Zn3Hg3Se2Te4 (P3m1) was studied in PBEsol, where its crystal density equals 6.945 g/cm3, its mean nearest-neighbour distance equals 2.623 Å, its lattice parameter a equals 4.342 Å, its unit-cell edge length c equals 21.47 Å and its average Zn-site bond length (4 nearest neighbors) equals 2.594 Å. Within PBE, LiAlHf2O6 (Pmm2) is found to have a crystal density of 6.263 g/cm3, a mean nearest-neighbour distance of 1.974 Å, a lattice parameter a of 3.451 Å, a lattice constant b of 9.292 Å, a unit-cell edge length c of 4.025 Å and an average Hf-site bond length (5 nearest neighbors) of 2.027 Å. Within PBEsol, tetragonal hafnia is found to have a crystal density of 10.67 g/cm3, a lattice parameter a of 3.570 Å and a unit-cell edge length c of 5.141 Å. In experiments on HfO2 (tetragonal, P42/nmc), the density is 10.01 g/cm³ (theoretical density). Within LDA, Ga3BSb4 (R3m) is found to have a crystal density of 5.829 g/cm3, a mean nearest-neighbour distance of 2.483 Å, a lattice parameter a of 4.133 Å, a unit-cell edge length c of 40.84 Å and an average B-site bond length (4 nearest neighbors) of 2.424 Å. Within PBE+D3(BJ), CuSn2ZnO4 (P4mm) is found to have a crystal density of 6.177 g/cm3, a mean nearest-neighbour distance of 2.054 Å, a lattice parameter a of 3.846 Å, a unit-cell edge length c of 7.822 Å and an average Cu-site bond length (4 nearest neighbors) of 1.953 Å. rock salt zirconium mononitride (Fm-3m) was studied in r2SCAN, where its crystal density equals 7.238 g/cm3, its mean nearest-neighbour distance equals 2.294 Å, its lattice parameter a equals 4.588 Å and its average Zr-site bond length (6 nearest neighbors) equals 2.294 Å. As measured, it has a density of 7.3 g/cm³ (rocksalt, X-ray density) and a = 4.567 Å (NaCl type). ScGa3O6 (Cm) was studied in PBEsol (remark: doubtful), where its crystal density equals 5.512 g/cm3, its lattice parameter a equals 11.12 Å, its unit-cell edge length c equals 6.463 Å and its β (conventional cell) equals 105.8 °. In4BAsSb4 (R3m) was studied in PBE, where its crystal density equals 5.451 g/cm3, its mean nearest-neighbour distance equals 2.645 Å, its lattice parameter a equals 4.446 Å, its unit-cell edge length c equals 55.09 Å and its average B-site bond length (4 nearest neighbors) equals 2.557 Å.